Calculated properties

We ran PET-OMat-S (machine-learned potential) on hexagonal-diamond Ge in P63/mmc, no. 194 (+3.6% biaxial strain parallel to (10-10), zero out-of-plane strain) and found that its strain-induced change in total energy is 24.13 meV per atom and its mean in-plane stress σ∥ (positive = tensile) is 4.244 GPa.
When LuBiAl2O6 in P4/mmm, no. 123 is calculated with DFT-PBE, the average electron effective mass is 0.42 m₀.
We ran rSCAN on Ta3NbN4O4 in Cm, no. 8 (remark: doubtful: it includes the strain energy of another functional's geometry) and found that its ΔEf is -2.1 eV atom⁻¹.
When Cu3Te2Se in P-6m2 is calculated with DFT-PBE, the volume is 25 A^3/atom.